Relaxed structures from a DFT study of Ga on Al's site next to Mg on Al's site in Al2O3 (R-3c)

They can include metastable forms, forms that only their symmetry keeps from distorting, and reference structures, such as a clean host or a free molecule. Many lattices were held, and may come from another functional. Learned potentials proposed many of the starting structures, and made any amorphous part.

A supercell with the defect (74 Al, 1 Ga, 1 Mg and 114 O atoms, charge +2, net moment 3 μB), relaxed in HSE06:
190
Lattice="4.7596 10.9917 -4.3321 7.1393 -9.6178 -4.3321 -11.8989 -1.374 -4.3321" pbc="T T T"
Al -0.006 0.001 -11.068
Al 0.001 -2.741 -10.585
Al -2.368 1.392 -10.599
Al 2.377 1.363 -10.589
O -3.03 -5.388 -9.778
O -3.303 0.022 -9.77
O 6.219 0.001 -9.759
O -0.723 1.27 -9.753
O 4.042 1.261 -9.752
O -3.109 2.871 -9.754
O -0.919 4.13 -9.752
O -0.922 -4.109 -9.736
O 1.651 -2.861 -9.748
O -3.186 -2.838 -9.665
O -0.729 -1.258 -9.747
O 4.03 -1.257 -9.738
O 1.458 -0.004 -9.745
O 1.663 2.846 -9.737
O -3.133 5.39 -9.741
Ga -4.729 -5.546 -8.97
Al 7.137 -1.373 -8.954
Al 0.019 -5.508 -8.91
Al 2.375 -1.376 -8.903
Al -2.356 -1.315 -8.912
Al 4.768 2.745 -8.902
Al -4.757 2.769 -8.909
Al 0.001 2.752 -8.909
Al -2.503 6.868 -8.861
Al -4.76 -8.286 -8.417
Al -2.312 -4.155 -8.395
Al 2.375 -4.119 -8.423
Al 0.024 0.016 -8.424
Al 4.751 0.006 -8.417
Al 9.527 0.007 -8.418
Al -4.75 0.07 -8.407
Al -2.379 4.117 -8.442
Al 2.381 4.081 -8.416
Al -4.797 8.262 -8.417
Mg -4.76 -2.744 -8.117
O -3.83 -9.636 -7.58
O -6.415 -8.351 -7.583
O -1.636 -8.373 -7.585
O -4.017 -6.833 -7.552
O 0.746 -6.775 -7.588
O -1.425 -5.531 -7.579
O 3.305 -5.487 -7.58
O 0.726 -4.239 -7.583
O 5.499 -4.211 -7.553
O -6.567 -2.642 -7.561
O -1.663 -2.627 -7.565
O 3.1 -2.638 -7.587
O 7.877 -2.633 -7.581
O 0.92 -1.376 -7.584
O 5.68 -1.377 -7.594
O 10.419 -1.374 -7.562
O -3.77 -1.23 -7.563
O -6.402 -0.128 -7.565
O -1.614 -0.073 -7.585
O 3.105 -0.112 -7.583
O 7.862 -0.101 -7.591
O -4.016 1.528 -7.583
O 0.736 1.496 -7.581
O 5.502 1.468 -7.562
O 10.247 1.489 -7.582
O -6.209 2.747 -7.586
O 3.315 2.732 -7.577
O -1.451 2.768 -7.584
O 8.063 2.758 -7.59
O -4.026 4.032 -7.585
O 0.733 4.008 -7.575
O 5.495 3.999 -7.581
O -6.422 5.608 -7.58
O -1.633 5.63 -7.616
O 3.107 5.584 -7.565
O -3.857 6.883 -7.565
O 0.92 6.852 -7.569
O -6.43 8.129 -7.577
O -1.666 8.142 -7.57
O -4.034 9.724 -7.579
O -6.232 -5.46 -7.531
O -3.916 -4.329 -7.513
Al -7.145 -6.865 -6.739
Al -2.354 -6.9 -6.733
Al 2.383 -6.865 -6.736
Al 9.541 -2.774 -6.745
Al -0.002 -2.749 -6.743
Al 4.728 -2.733 -6.738
Al -7.129 1.37 -6.746
Al -2.366 1.405 -6.743
Al 2.379 1.369 -6.738
Al 7.159 1.402 -6.74
Al -4.772 5.498 -6.735
Al 0.007 5.476 -6.723
Al 4.764 5.482 -6.736
Al -2.399 9.621 -6.724
Al 7.143 -1.356 -6.391
Al -4.714 -5.533 -6.311
Al 0.009 -5.51 -6.264
Al 4.743 -5.499 -6.266
Al -7.196 -1.393 -6.309
Al 2.356 -1.371 -6.265
Al -2.371 -1.318 -6.312
Al -9.497 2.718 -6.274
Al 0.008 2.748 -6.259
Al 4.759 2.743 -6.255
Al -4.751 2.763 -6.265
Al 7.118 6.87 -6.262
Al 2.395 -9.618 -6.23
Al -2.388 6.882 -6.227
Al 2.375 6.857 -6.228
O 4.035 -9.734 -5.409
O 1.648 -8.145 -5.424
O 6.407 -8.146 -5.413
O -0.915 -6.879 -5.41
O 3.83 -6.871 -5.42
O 6.379 -5.667 -5.429
O -3.1 -5.629 -5.399
O 1.652 -5.615 -5.419
O -0.728 -4.028 -5.417
O 4.042 -4.002 -5.402
O 1.445 -2.753 -5.421
O -8.079 -2.747 -5.407
O 6.242 -2.643 -5.351
O -10.26 -1.489 -5.413
O -0.741 -1.485 -5.425
O 4.003 -1.491 -5.433
O -7.865 0.102 -5.426
O -3.101 0.122 -5.409
O 1.64 0.115 -5.421
O -10.441 1.369 -5.417
O -5.665 1.381 -5.418
O -0.921 1.383 -5.414
O 3.834 1.374 -5.414
O -7.852 2.627 -5.424
O -3.106 2.643 -5.413
O 1.652 2.64 -5.412
O 6.412 2.628 -5.407
O -5.481 4.239 -5.419
O -0.733 4.243 -5.418
O 4.035 4.23 -5.419
O -3.291 5.5 -5.42
O 1.453 5.494 -5.404
O 6.209 5.497 -5.419
O -0.73 6.758 -5.422
O 4.023 6.763 -5.421
O 1.65 8.353 -5.422
O 6.399 8.356 -5.409
O 3.83 9.605 -5.42
O -3.212 -2.708 -5.254
O 6.429 0.046 -5.34
O -5.499 -4.121 -5.234
O -5.579 -1.428 -5.245
Al 4.758 -8.238 -4.575
Al 2.358 -4.131 -4.575
Al -9.517 -0.002 -4.576
Al -0.005 -0.002 -4.578
Al 4.698 -0.004 -4.579
Al -2.381 4.126 -4.574
Al 2.388 4.12 -4.575
Al 4.753 8.237 -4.569
Al -2.32 -4.227 -4.529
Al -4.701 0.101 -4.532
Al 2.382 -6.866 -4.092
Al 4.682 -2.765 -4.064
Al 0.002 -2.747 -4.11
Al -7.143 1.375 -4.113
Al -2.349 1.392 -4.09
Al 2.353 1.386 -4.094
Al 0.001 5.488 -4.082
Al 4.764 5.491 -4.094
Al -4.762 -2.753 -3.998
O 3.103 -5.377 -3.253
O 0.899 -4.13 -3.255
O -1.68 -2.859 -3.284
O 0.706 -1.267 -3.253
O -6.207 -0.03 -3.289
O 3.25 0.016 -3.251
O 0.715 1.261 -3.251
O -1.649 2.873 -3.256
O 3.114 2.857 -3.253
O 3.121 5.376 -3.263
O 3.056 -2.865 -3.246
O -4.014 -1.26 -3.243
O -1.461 0.002 -3.248
O -4.012 1.268 -3.237
O 0.924 4.122 -3.242
Al -2.367 -1.363 -2.394
Al 2.342 -1.375 -2.406
Al -0.001 2.739 -2.41
Al -0.008 0.001 -1.927

A supercell with the defect (74 Al, 1 Ga, 1 Mg and 114 O atoms, charge +2, net moment 1 μB), relaxed in HSE06:
190
Lattice="4.7596 10.9917 -4.3321 7.1393 -9.6178 -4.3321 -11.8989 -1.374 -4.3321" pbc="T T T"
Al -0.005 0.001 -11.067
Al 0.001 -2.741 -10.585
Al -2.368 1.392 -10.599
Al 2.377 1.363 -10.589
O -3.029 -5.388 -9.778
O -3.303 0.022 -9.77
O 6.218 0.001 -9.759
O -0.723 1.27 -9.753
O 4.042 1.26 -9.752
O -3.108 2.871 -9.754
O -0.919 4.129 -9.752
O -0.922 -4.109 -9.736
O 1.651 -2.861 -9.748
O -3.186 -2.838 -9.666
O -0.729 -1.258 -9.746
O 4.03 -1.257 -9.738
O 1.458 -0.004 -9.745
O 1.663 2.846 -9.737
O -3.132 5.39 -9.741
Ga -4.728 -5.545 -8.971
Al 7.138 -1.373 -8.955
Al 0.019 -5.508 -8.909
Al 2.375 -1.376 -8.903
Al -2.356 -1.314 -8.912
Al 4.768 2.745 -8.901
Al -4.756 2.769 -8.909
Al 0.001 2.752 -8.908
Al -2.502 6.867 -8.86
Al -4.759 -8.286 -8.416
Al -2.312 -4.155 -8.395
Al 2.375 -4.119 -8.423
Al 0.024 0.016 -8.423
Al 4.751 0.006 -8.417
Al 9.527 0.007 -8.418
Al -4.75 0.07 -8.406
Al -2.379 4.116 -8.441
Al 2.381 4.081 -8.416
Al -4.796 8.261 -8.417
Mg -4.76 -2.745 -8.121
O -3.83 -9.637 -7.58
O -6.414 -8.352 -7.583
O -1.636 -8.373 -7.584
O -4.016 -6.834 -7.552
O 0.746 -6.775 -7.588
O -1.425 -5.531 -7.579
O 3.305 -5.487 -7.58
O 0.726 -4.239 -7.584
O 5.499 -4.212 -7.553
O -6.567 -2.642 -7.561
O -1.663 -2.627 -7.564
O 3.1 -2.638 -7.587
O 7.877 -2.633 -7.581
O 0.919 -1.376 -7.583
O 5.681 -1.378 -7.594
O 10.42 -1.374 -7.562
O -3.771 -1.231 -7.564
O -6.402 -0.129 -7.564
O -1.614 -0.074 -7.585
O 3.105 -0.112 -7.582
O 7.862 -0.101 -7.591
O -4.016 1.527 -7.582
O 0.736 1.496 -7.58
O 5.502 1.468 -7.562
O 10.247 1.489 -7.582
O -6.208 2.747 -7.586
O 3.315 2.732 -7.577
O -1.451 2.767 -7.583
O 8.063 2.758 -7.59
O -4.026 4.032 -7.585
O 0.733 4.008 -7.575
O 5.495 3.998 -7.581
O -6.422 5.608 -7.58
O -1.634 5.63 -7.614
O 3.106 5.584 -7.564
O -3.856 6.883 -7.564
O 0.919 6.851 -7.57
O -6.43 8.129 -7.577
O -1.665 8.142 -7.57
O -4.033 9.724 -7.578
O -6.233 -5.459 -7.53
O -3.916 -4.329 -7.515
Al -7.145 -6.864 -6.738
Al -2.354 -6.901 -6.732
Al 2.383 -6.865 -6.736
Al 9.541 -2.774 -6.745
Al -0.003 -2.75 -6.743
Al 4.728 -2.733 -6.738
Al -7.129 1.37 -6.746
Al -2.366 1.405 -6.742
Al 2.379 1.369 -6.738
Al 7.159 1.403 -6.74
Al -4.772 5.498 -6.735
Al 0.006 5.476 -6.723
Al 4.763 5.481 -6.736
Al -2.399 9.621 -6.724
Al 7.143 -1.356 -6.392
Al -4.714 -5.535 -6.312
Al 0.01 -5.511 -6.263
Al 4.743 -5.499 -6.265
Al -7.197 -1.394 -6.31
Al 2.355 -1.371 -6.265
Al -2.371 -1.319 -6.313
Al -9.497 2.718 -6.274
Al 0.008 2.748 -6.258
Al 4.758 2.742 -6.255
Al -4.751 2.763 -6.265
Al 7.118 6.87 -6.262
Al 2.395 -9.618 -6.229
Al -2.388 6.882 -6.226
Al 2.375 6.856 -6.228
O 4.035 -9.734 -5.408
O 1.648 -8.145 -5.424
O 6.408 -8.146 -5.413
O -0.914 -6.879 -5.41
O 3.83 -6.871 -5.42
O 6.379 -5.667 -5.428
O -3.1 -5.629 -5.399
O 1.652 -5.615 -5.419
O -0.728 -4.028 -5.417
O 4.042 -4.002 -5.401
O 1.445 -2.753 -5.421
O -8.078 -2.748 -5.407
O 6.242 -2.642 -5.352
O -10.259 -1.489 -5.412
O -0.742 -1.485 -5.424
O 4.003 -1.491 -5.434
O -7.866 0.102 -5.426
O -3.101 0.122 -5.409
O 1.64 0.114 -5.42
O -10.441 1.369 -5.417
O -5.666 1.382 -5.418
O -0.921 1.383 -5.414
O 3.834 1.373 -5.413
O -7.852 2.627 -5.424
O -3.106 2.643 -5.412
O 1.652 2.64 -5.412
O 6.412 2.627 -5.407
O -5.482 4.239 -5.418
O -0.732 4.243 -5.417
O 4.035 4.23 -5.419
O -3.291 5.5 -5.419
O 1.453 5.494 -5.404
O 6.21 5.497 -5.418
O -0.73 6.757 -5.421
O 4.023 6.762 -5.421
O 1.65 8.353 -5.422
O 6.399 8.356 -5.409
O 3.831 9.605 -5.419
O -3.212 -2.708 -5.252
O 6.429 0.046 -5.34
O -5.496 -4.124 -5.235
O -5.582 -1.425 -5.243
Al 4.758 -8.238 -4.574
Al 2.358 -4.131 -4.575
Al -9.516 -0.003 -4.575
Al -0.006 -0.003 -4.577
Al 4.698 -0.004 -4.579
Al -2.381 4.126 -4.573
Al 2.388 4.12 -4.575
Al 4.754 8.236 -4.568
Al -2.321 -4.227 -4.529
Al -4.701 0.101 -4.531
Al 2.382 -6.866 -4.092
Al 4.682 -2.764 -4.063
Al 0.002 -2.747 -4.11
Al -7.144 1.375 -4.113
Al -2.349 1.392 -4.09
Al 2.353 1.386 -4.093
Al 0.001 5.488 -4.082
Al 4.765 5.49 -4.094
Al -4.761 -2.752 -3.998
O 3.103 -5.377 -3.253
O 0.899 -4.13 -3.254
O -1.679 -2.859 -3.283
O 0.707 -1.267 -3.252
O -6.207 -0.03 -3.289
O 3.249 0.016 -3.251
O 0.715 1.261 -3.251
O -1.649 2.873 -3.255
O 3.114 2.857 -3.253
O 3.121 5.376 -3.263
O 3.056 -2.865 -3.245
O -4.013 -1.26 -3.243
O -1.461 0.002 -3.248
O -4.012 1.268 -3.236
O 0.924 4.122 -3.241
Al -2.367 -1.363 -2.394
Al 2.342 -1.375 -2.406
Al 0 2.739 -2.41
Al -0.007 0.001 -1.926
